Formula  System  Theory  Remark  Nearest-neighbour Ag–Se distance, charge state -1 [Å]
2H-MoSe2  Ag_i defect  DD-RSH-CAM  this charge state isn't settled  2.63